Calculated properties

compound, symmetry, theory, formation energy [eV/atom]
orthorhombic Mn2Cu2BeP2, Cmcm, r2SCAN+rVV10, -0.28